hexagonal tungsten monocarbide (space group P-6m2), V_C–Ar complex, Ar with 6 W and 8 C neighbors by DFT-r2SCAN => closest Ar-W contact 2.34 angstrom, closest Ar-C contact 2.82 angstrom, off-centre distance of argon from the closest ideal carbon site (vacated) 0.00 angstrom